DFT results

CuGe2 [Cmcm] by r²SCAN → incompressibility 77 GPa
Ca2SnTe3 [P-3m1] by HSE06 with spin-orbit coupling → offset of the lowest direct bandgap above the fundamental bandgap (HSE06 hybrid functional with spin–orbit interaction) 0.00 eV, HSE06 band gap reduction due to spin-orbit coupling 0.20 eV